Computed values

WC gives AgAu(11-20) (space group P-6m2, No. 187) (7.1-Å-thick slab) (remark: doubtful) a density of states within about 0.2 eV of the Fermi level of 0.382 states/eV per atom.
DFT (PBEsol) gives the (100) surface of FrLiHgSe2 (space group I-4m2) (6.6 Å film) an electron affinity of 3.5 eV.